Calculated properties

crystal	symmetry	system	theory	remark	result
diffusion of the pair of substitutional Si and a vacancy on Al sites along the Σ5 (310)[001] symmetric tilt grain boundary in CsCl-type RhAl	-	-	RPBE	not checked against measurements	energy change on moving the defect from bulk RhAl to the boundary (negative if energetically favourable) -0.61 eV
half-cell reaction [TiOF(H2O)4]⁺ + H⁺ + e⁻ → [TiF(OH)(H2O)4]⁺ in water	-	-	PBE0-D3(BJ)/SMD//B3LYP-D4 with 12 explicit outer waters	the method's mean absolute error on like measurements is 0.19 V	standard reduction potential on the SHE scale 0.12 V
Ge (germanium)	Fd-3m	ordered alloy with As on 1 of 16 Ge sites, neutral Ge15As cell of symmetry F-43m, in shear on (111) along [11-2], other stresses relaxed	r²SCAN	-	ε_⊥ (normal to the slip plane) at shear strain γ = 38.5% -0.5 %; ε_⊥ (normal to the slip plane) at shear strain γ = 42% -0.7 %
bare β-Si3N4(0001)	-	F atom (in C2F2; bonded to C; F-C 1.35 Å) of reacted hexafluorobutadiene (split into C2F3 (on N and Si), C2F2 (on N and Si) and F (on Si)), coverage 0.67 per nm²	HSE06 ΔSCF on r2SCAN+rVV10 geometries	not checked against measurements; the surface is metastable, as it has a lower form; other products may be lower	F 1s chemical shift referenced to F bonded to C in gas-phase C4F6 (F–C 1.35 Å) -1.77 eV
Al_Si defect near the polar-face SiO2/4H-SiC interface	-	1.4 Å into the 4H-SiC from interface 2, the C face, (000-1), of 4H-SiC against SiO2, at a site bonded to 4 C	r²SCAN	one site in one model; includes a wider rearrangement of the stack; the same calculation in HSE06 missed its lab check	U_eff = E(q+1) + E(q−1) − 2E(q) at q = 0 1.91 eV
water-solvated [Hf(C7H3NO4)(OH)2(H2O)2] complex	-	pentagonal bipyramidal, singlet, ligand bound by 2 carboxyl O and 1 ring N; ligand, in any protonation state: dipicolinate	B3LYP-D4/C-PCM with no outer waters	-	O-H bond distance (most positive H) 0.971 Å; zero-point energy (ZPE) 443.7 kJ/mol; coordination number of the Hf center 7
pristine (10-10) face of GaN	-	ordered monolayer of the phosphonic acid C6H7O3P (R-PO(OH)2 → RPO3H* + H*, R = phenyl, H* on a surface anion), 4.06 molecules per nm², 2 per cell	optB88-vdW on rev-vdW-DF2 geometries	this kind of calculation missed its lab check; such changes were mostly too negative; protons moved, so the layer isn't quite the equation's product	coating-induced work function change Δφ from the vacuum level shift under flat-band conditions -0.10 eV
LaAlO3 glass	-	reaction La-O + CH3OH → La-OCH3 + H-O of one molecule with one La-O bond, at one 2.37 Å bond picked for a low product, with the attacked La bonded to 6 O, and the leaving O to 4 La at angles of 96°, 115° and 138° to the bond, before the molecule comes	r2SCAN+rVV10	a learned potential made the glass	Bader effective charge of the La being attacked 2.11 e; QTAIM charge of the leaving O atom -1.38 e
polar orthorhombic (Pca21) ZrO2 with Y on 3.12% of the cation sites and Cl on 1.56% of the anion sites	-	stress-free, one quasi-random Zr31YO63Cl cell, lowest unconstrained path found for polarization reversal in 32 formula units	GGA-PBEsol	not checked against measurements	ferroelectric switching barrier 38.8 meV per formula unit
wurtzite aluminium nitride	-	Be–Ge defect pair (Be_Al–Ge_Al), charge 0, atom: N with 1 Ge at 1.86 Å, 2 Al at 1.90 Å and 1 Be at 1.92 Å, 1.9 Å from the defect	r2SCAN ΔSCF	such values missed their lab check	ΔBE(N 1s) vs. defect-free bulk 0.27 eV; initial-state N 1s binding-energy shift with respect to the pristine crystal 0.49 eV; final-state contribution to the N 1s core-level shift relative to the perfect crystal -0.22 eV
amorphous Ga-Zn oxide (Ga:Zn = 1:2)	-	O atom (bonded to 3 Zn; 3.18 Å from the defect) at an O vacancy with one H 2.4 Å away (charge -1; as H on metal; the missing O was bonded to 1 Ga and 3 Zn; the metals nearest to the vacant site are Zn at 1.6 Å, Ga at 1.8 Å, Zn at 2.0 Å, Zn at 2.5 Å and Zn at 3.5 Å)	LAK on r2SCAN geometries	such values missed their lab check; a learned potential made the glass; metals trap two of the electrons, and in HSE06 such forms are almost never as stable as charge +1	¹⁷O quadrupole coupling C_Q (eQV_zz/h) 4.53 MHz
diffusive transport of nitrogen along the Σ5[001](210) symmetric tilt GB in tungsten (bcc)	-	-	GGA-PBEsol	the same calculation in r2SCAN missed its lab check	E_segr vs the solute in its ground-state site in bulk W (<0 = bound) -2.84 eV
gaseous MoO2(NH2)2	-	name: diamidodioxomolybdenum	binary-encounter-Bethe (BEB) theory on G0W0 levels//ωB97X-D3(BJ)	not checked against measurements	total cross section for ionization by electron impact at 70 eV 13.2 Å²; total cross section for ionization by electron impact at 100 eV 13.2 Å²; total cross section for ionization by electron impact at 200 eV 11.1 Å²; total cross section for ionization by electron impact at 500 eV 6.76 Å²; total cross section for ionization by electron impact at 1000 eV 4.17 Å²
amorphous GaZnO_x (Ga/Zn = 1/1)	-	O atom (bonded to 2 Ga and 1 Zn; 3.21 Å from the defect) at an O vacancy holding one H (charge +1; as H on metal; the missing O was bonded to 1 Ga and 2 Zn; nearest metals Zn at 1.6 Å, Zn at 1.9 Å, Ga at 2.8 Å, Ga at 3.2 Å and Ga at 3.4 Å)	LAK on r2SCAN geometries	such values missed their lab check; a learned potential made the glass; includes a lasting rearrangement of the glass	¹⁷O quadrupole coupling C_Q (eQV_zz/h) 4.64 MHz
reaction AlH3(N(CH3)3)* → AlH3* + N(CH3)3* on Al/Sc-terminated Al3Sc(111) precovered with 6.9 Cl per nm²	-	1.16 nm² cell	optB88-vdW//rev-vdW-DF2	the same calculation in rev-vdW-DF2 missed its lab check on clean surfaces' barriers; an adsorbed state may be short-lived; it may split as it lands; only an estimate, as no saddle converged	activation barrier relative to the adsorbed reactant 0.76 eV
amorphous SiO2 with a surface OH density of 4.1 nm⁻²	-	reaction O-H* + O-Al(NMe2)2* → (O)2Al(NMe2)* + HNMe2 (later ligand exchange; following O-H* + Al(NMe2)3 → O-Al(NMe2)2* + HNMe2; the grafted Al is bonded to one O and one OH of the surface), 1.45 nm² cell	r2SCAN+rVV10	not checked against measurements; may be largely strain; one patch of a glass that a learned potential made	reaction energy to the separated products 1.35 eV; surface reaction energy before desorption of the gaseous product -0.55 eV; ΔE_des (gaseous product) 1.89 eV
beta-Ga2O3	C2/m	Li on Ga's site next to a vacancy of O, charge -1, spin 1/2, on the O site with 3 Ga at a mean 1.91 Å and the Ga site with 6 O at a mean 2.00 Å, about C1 symmetry, nucleus: O with 4 Ga at 1.90 to 2.06 Å, 1.9 Å from the atom with the most spin	HSE	this charge is never the stable one	p-projected spin magnetization within the atom's PAW sphere 0.038 electrons
hydroxyl-terminated α-Al2O3(0001) at a bridging OH coverage of 15.3 nm⁻²	-	O atom (in C3H8AlO2; bonded to H and Al) of the adsorbed product of the step O-AlMe(OiPr)* + H2O → O-Al(OH)(OiPr)* + CH4 (earlier: AlMe2(OiPr) monomer binds at O-H and loses Me as CH4), coverage 0.73 per nm²	r2SCAN ΔSCF on r2SCAN+rVV10 geometries	its lab check passed, but had no case like this; the product may have lower forms	initial-state contribution to the O 1s core-level shift relative to the substrate peak 0.07 eV; screening component of the substrate-referenced oxygen 1s binding-energy shift 1.00 eV
VSi2 (vanadium disilicide)	P6_222	P on Si's site near Si on V's site	RPBE	not checked against measurements	formation energy relative to that of off-center P on V's site -0.21 eV
P_Al substitutional defect at the coincidence-site interface of IrAl(110) and Ta-terminated WC-structured TaN(0001)	-	one solute atom per 1.14 nm², matched at 9:16 surface cells, rotated by 5.9°, TaN strained by -0.4% and -4.2%	r²SCAN	not checked against measurements; an idealized interface, with no sites tried inside the TaN	lowest segregation energy, referenced to a substitutional site in bulk IrAl (negative values favour segregation) -2.25 eV
Cr at the Σ5 (210)[001] symmetric tilt grain boundary in bcc Mo	-	one solute atom per 0.89 nm²	RPBE	the same calculation in r2SCAN missed its lab check	E_seg,min (from a bulk Mo substitutional site, negative if bound) -0.45 eV
Ru self-diffusion along the coincidence interface of Ru(0001) with β-Si3N4(0001)	-	matched at 25:3 surface cells, rotated by 30°, Si3N4 strained by 2.6% and 2.6%	r²SCAN	this method missed its lab check; an idealized interface	E_m of the Ru self-interstitial along [2-1-10] 2.25 eV; E_m of the Ru self-interstitial along [01-10] 2.25 eV
ALD surface step Al(CH3CH(CH2)CH3)F2* → AlF2* + CH3CH(CH2)CH3* on the Al/Ru-terminated RuAl(110) slab	-	-	RPBE//rev-vdW-DF2	this method puts whole depositions too far uphill	reaction energy with each species adsorbed separately -0.14 eV
cubic Y2O3	Ia-3	N on O's site, net spin 0 μB at charge +1 and 1 μB at charge 0	HISS	one charge is never the lowest (negative U); the spin is unsure; a lower electronic state was found; such values missed their lab check	Franck–Condon shift d_FC in charge state +1, from the geometry of charge state 0 2.18 eV; Franck–Condon shift d_FC in charge state 0, from the geometry of charge state +1 4.74 eV
the reactant complex of the gas-phase ligand exchange AlF3 + SiCl(CH3)3 → AlClF2 + SiF(CH3)3	-	singlet	ωB97X-D3(BJ)	-	entropy difference ΔS vs. free reactants (298 K, 1 bar) -144.5 J/(mol K); Σq_Hirshfeld (atoms of reactant 1) -0.35 e
single NO molecule on freestanding single-layer 1H-MoS2 with a V_MoS6 vacancy complex (one Mo and all six neighbouring S removed)	-	dissociated and chemisorbed	r2SCAN+rVV10	one such state, which may not be the lowest	distance between the center of mass and the sheet midplane 0.21 Å; lateral center-of-mass offset from the defect center 0.87 Å; Bader charge of the molecule's atoms together -2.10 e; shortest contact distance d_min from N in the molecule to Mo in the sheet 1.83 Å; shortest contact distance d_min from O in the molecule to Mo in the sheet 1.91 Å; N-O distance between the molecule's formerly bonded atoms 2.921 Å
SiC (polytype 3C, space group F-43m, dopant Pb, C-site dopant occupancy 3.12%, concentration 1.5×10²¹ cm⁻³)	-	periodic array of neutral dopants, at the undoped r2SCAN lattice, no spin-orbit coupling	HSE06 on r2SCAN geometries	not checked against measurements; the valence band edge is ill-defined	calculated mean energy of the lowest Pb p level in the gap (above the valence band edge) 0.56 eV; calculated bottom of the lowest Pb p level in the gap (above the valence band edge) 0.56 eV; calculated top of the lowest Pb p level in the gap (above the valence band edge) 0.56 eV; filling of the lowest Pb p level in the gap 100 %; share on Pb of the lowest Pb p level in the gap 34 %
W2N	I41/amd	Si migration by the interstitial mechanism	r²SCAN	-	Bader charge on Si at the saddle point -0.17 e; μ(Si) at the transition state 0 μB; transition-state relaxation volume 25.5 Å³; minimum Si-W distance at the transition state 2.29 Å; minimum Si-N distance at the transition state 2.84 Å
gaseous Co(CO)2	-	name: dicarbonylcobalt	binary-encounter-Bethe (BEB) theory on G0W0 levels//ωB97X-D3(BJ)	not checked against measurements	peak total electron-impact ionisation cross-section 10.9 Å²; peak position of the electron-impact ionization cross section 100 eV
one Zr adatom at the A step of Ti(0001), the step with a square microfacet	-	-	RPBE	the same calculation in r2SCAN+rVV10 missed its lab check on metal adatoms	E_ads at the step foot (vs. free atom, negative = bound) -5.479 eV
clean Rh(111)	-	C atom (in C3H9Si; bonded to 3 H and Si; one of 3 alike) of the adsorbed product of the step SiMe3(NMe2) → SiMe3* + NMe2*, coverage 1.01 per nm²	r2SCAN+rVV10	the product may have lower forms	shortest C–H bond length 1.09 Å; largest bond length d(C–H) 1.10 Å; interatomic distance between bonded C and Si atoms 1.89 Å; perpendicular height above the outermost heavy atom of the adsorbate-free substrate 3.1 Å
all-(111) fcc Rh/rock-salt TaN/fcc Rh junction with 7 atomic planes of N-terminated TaN	-	listed from the bottom up, matched at 4:3:4 surface cells, strained by up to 0.1%, each crystal's close-packed rows turned from the last one's by 30° then 30°, the two leads aligned	r2SCAN + Landauer transport	this method missed its lab check on sharp joins of pure metals; an idealized interface; sensitive to the Fermi level; a layer is distorted or partly rebuilt; it has moments that may be an artifact	areal resistance 17.6 fΩ m²; mean electron reflectance 97.5 %; ballistic Landauer conductance per unit area 0.05530 ×10¹⁵ S/m²